Calculated properties

compound & system & method & outward dipole moment of the cell at the transition state relative to the unreacted surface [e Å] & Hirshfeld (stockholder) charge of the reacting O atom in the transition structure [e] & Hirshfeld (stockholder) charge of the reacting H atom in the transition structure [e] & Hirshfeld (stockholder) charge of the reacting In atom in the transition structure [e] & Hirshfeld (stockholder) charge of the reacting C atom in the transition structure [e] & Δμz per cell (z outward, surface after the step minus surface before, any gaseous product removed) [e Å] \\
\hline
Si(100)-2×1 saturated with coadsorbed OH and H (one pair per dimer, all OH on one side of the row) & reaction O-H* + InMe3 → O-InMe2* + CH4 (first ligand exchange), 1.18 nm² surface cell & r²SCAN+rVV10 & 0.06 & -0.29 & 0.07 & 0.55 & -0.25 & 0.17 \\